Calculated properties

* the reaction Ta(NH2)Cp2* + H* → Ta(NH2)(Cp)* + CpH* on N-terminated ε-TaN(10-11): harmonic transition-state theory on r²SCAN+rVV10//rev-vdW-DF2 (remark: the same calculation in rev-vdW-DF2 missed its lab check on barriers; only an estimate, as no saddle converged) log10 of the forward rate coefficient in s⁻¹ per surface site at 200 °C, for unit coverages of the reactants -8.1, log10 of the forward rate coefficient in s⁻¹ per surface site at 300 °C, for unit coverages of the reactants -4.4, log10 of the forward rate coefficient in s⁻¹ per surface site at 400 °C, for unit coverages of the reactants -1.8, log10 kb (s⁻¹ per site, unit coverages) at 300 °C -8.2
* MoO2Br2* dissociation to MoO2Br* + Br* on O/Mo(321) with 10.8 O atoms/nm², 1.11 nm² surface supercell: harmonic transition-state theory on RPBE//rev-vdW-DF2 (remark: the layer rearranges into a higher form than its reference, and a lower one may exist; may be too fast, as any rise to the separated fragments isn't counted) log₁₀ of the forward rate constant kf (s⁻¹) at 200 °C 8.7, log₁₀ of the forward rate constant kf (s⁻¹) at 300 °C 9.4, log₁₀ of the forward rate constant kf (s⁻¹) at 400 °C 9.9, common logarithm of the reaction probability per surface collision from the gas phase at 300 °C, layer blocking not included -1.0
* the reaction Al(N(CH3)2)3* → Al(N(CH3)2)2* + N(CH3)2* on Al/Ni-terminated NiAl(110) precovered with 2.4 acac per nm², 1.64 nm² cell, acac: acetylacetonate: harmonic transition-state theory on rev-vdW-DF2 (remark: this method missed its lab check on clean surfaces' barriers; may be too fast, as any rise to the separated fragments isn't counted) log₁₀ of the forward rate constant kf (s⁻¹) at 200 °C 3.9, log₁₀ of the forward rate constant kf (s⁻¹) at 300 °C 5.5, log₁₀ of the forward rate constant kf (s⁻¹) at 400 °C 6.6, common logarithm of the reaction probability per surface collision from the gas phase at 300 °C, layer blocking not included -11.3
* reaction Ni(iPr-amd)2* → Ni(iPr-amd)* + iPr-amd* on Al-terminated Ni2Al3(10-11), iPr-amd: N,N'-diisopropylacetamidinate: harmonic transition-state theory on rev-vdW-DF2 (remark: this method missed its lab check on barriers) log₁₀ of the forward rate constant kf (s⁻¹) at 200 °C 7.5, log₁₀ of the forward rate constant kf (s⁻¹) at 300 °C 8.5, log₁₀ of the forward rate constant kf (s⁻¹) at 400 °C 9.3, log10 kb (s⁻¹ per site, unit coverages) at 300 °C -4.5, base-10 logarithm of the reactive sticking coefficient at 300 °C 0.0
* the reaction Al(N(CH3)2)2* + CuI* → Al(N(CH3)2)2I* + Cu* on Al/Cu-terminated θ-CuAl2(101): harmonic transition-state theory on optB88-vdW//rev-vdW-DF2 (remark: the same calculation in rev-vdW-DF2 missed its lab check on barriers; the surface itself rearranges) log10 of the forward rate coefficient in s⁻¹ per surface site at 200 °C, for unit coverages of the reactants 11.6, log10 of the forward rate coefficient in s⁻¹ per surface site at 300 °C, for unit coverages of the reactants 11.7, log10 of the forward rate coefficient in s⁻¹ per surface site at 400 °C, for unit coverages of the reactants 11.8, log10 kb (s⁻¹ per site, unit coverages) at 300 °C 8.7
* reaction Co(CO)3(NO)* → Co(CO)2(NO)* + CO* on the Co/Si termination of CoSi(100) precovered by CH3 at 5.1 per nm², 1.17 nm² surface supercell: harmonic transition-state theory on RPBE//rev-vdW-DF2 (remark: the surface itself rearranges; the layer rearranges into a higher form than its reference, and a lower one may exist; an adsorbed state may be short-lived; the barrier may be too high, as the path starts above the reactants' lowest state; may be too fast, as any rise to the separated fragments isn't counted; the reactant is unbound in this method, so this means little) log₁₀ of the forward rate constant kf (s⁻¹) at 200 °C 4.2, log₁₀ of the forward rate constant kf (s⁻¹) at 300 °C 5.6, log₁₀ of the forward rate constant kf (s⁻¹) at 400 °C 6.6
* cyclo[CH(O)CH2CH2CHCHCH2CH2CH]_ad + O_ad → cyclo[C(O)CH2CH2CHCHCH2CH2CH]_ad + OH_ad on the (111) surface of Pt: harmonic transition-state theory on optB88-vdW//rev-vdW-DF2 (remark: the same calculation in rev-vdW-DF2 missed its lab check on barriers) log10 of the forward rate coefficient in s⁻¹ per surface site at 200 °C, for unit coverages of the reactants -1.5, log10 of the forward rate coefficient in s⁻¹ per surface site at 300 °C, for unit coverages of the reactants 1.1, log10 of the forward rate coefficient in s⁻¹ per surface site at 400 °C, for unit coverages of the reactants 2.9, log10 kb (s⁻¹ per site, unit coverages) at 300 °C -7.0
* HCOOH* → HCOO* + H* on Ir(111) precovered with 2.9 CH2CHCH2/nm², 1.03 nm² surface supercell: harmonic transition-state theory on optB88-vdW//rev-vdW-DF2 (remark: the same calculation in rev-vdW-DF2 missed its lab check on clean surfaces' barriers) log₁₀ of the forward rate constant kf (s⁻¹) at 200 °C 12.5, log₁₀ of the forward rate constant kf (s⁻¹) at 300 °C 12.6, log₁₀ of the forward rate constant kf (s⁻¹) at 400 °C 12.6, log10 kb (s⁻¹ per site, unit coverages) at 300 °C 7.1
* reaction O2* → 2 O* on Ru(10-15) precovered with 0.6 cymene per nm², 1.69 nm² cell, cymene: p-cymene: harmonic transition-state theory on RPBE//rev-vdW-DF2 (remark: an adsorbed state may be short-lived; it may split as it lands; the search may have missed a lower arrangement of the layer) log₁₀ of the forward rate constant kf (s⁻¹) at 200 °C 11.1, log₁₀ of the forward rate constant kf (s⁻¹) at 300 °C 11.4, log₁₀ of the forward rate constant kf (s⁻¹) at 400 °C 11.7
* reaction Ru(Me-amd)2(CO)2* → Ru(Me-amd)2(CO)* + CO* on Al-terminated RuAl(100) precovered with 1.9 Me-amd per nm², 1.61 nm² cell, Me-amd: N,N'-dimethylacetamidinate: harmonic transition-state theory on rev-vdW-DF2 (remark: this method missed its lab check on clean surfaces' barriers; DFT didn't follow the whole path; may be too fast, as any rise to the separated fragments isn't counted) log₁₀ of the forward rate constant kf (s⁻¹) at 200 °C 4.8, log₁₀ of the forward rate constant kf (s⁻¹) at 300 °C 6.3, log₁₀ of the forward rate constant kf (s⁻¹) at 400 °C 7.4
* decomposition of adsorbed Hf(HI)NI to adsorbed HfNI and adsorbed HI on Hf/N-terminated HfN(100): harmonic transition-state theory on rev-vdW-DF2 (remark: this method missed its lab check on barriers; a lower path, on which other bonds change too, may exist; freeing the products takes more than this barrier; the saddle is mainly another motion than the bond's breaking; a reactant or product has no intact minimum) log₁₀ of the forward rate constant kf (s⁻¹) at 200 °C 8.7, log₁₀ of the forward rate constant kf (s⁻¹) at 300 °C 9.4, log₁₀ of the forward rate constant kf (s⁻¹) at 400 °C 9.8
* the reaction CH3CH2OH* → CH2CH2OH* + H* on Rh(111) precovered with 1.9 acac per nm², 1.57 nm² cell, acac: acetylacetonate: harmonic transition-state theory on optB88-vdW//rev-vdW-DF2 (remark: the same calculation in rev-vdW-DF2 missed its lab check on clean surfaces' barriers) log₁₀ of the forward rate constant kf (s⁻¹) at 200 °C 4.4, log₁₀ of the forward rate constant kf (s⁻¹) at 300 °C 5.7, log₁₀ of the forward rate constant kf (s⁻¹) at 400 °C 6.6, log10 kb (s⁻¹ per site, unit coverages) at 300 °C 6.4